First-principles data

Compound & Case & Method & Remark & Shortest N–N distance [Å] & Minimum N–Mo nearest-neighbour separation [Å] & Minimum N–Ru nearest-neighbour separation [Å] & Shortest Mo–Mo distance [Å] & Minimum Mo–Ru nearest-neighbour separation [Å] & Shortest Ru–Ru distance [Å] \\
\hline
Ru$_{54}$Mo$_{36}$N$_{10}$ with an amorphous structure & amorphized by a melt-quench cycle & PBEsol & a learned potential made the glass & 2.54 & 1.96 & 1.96 & 2.52 & 2.36 & 2.43 \\